| Crystal | Theory | Longest Hf-Cl bond length within the adsorbate [Å] | Hf-H bond length within the adsorbate [Å] |
|---|---|---|---|
| HfHCpCl2 adsorbed on Hf/N-terminated HfN(100) | rev-vdW-DF2 | 2.63 | 1.96 |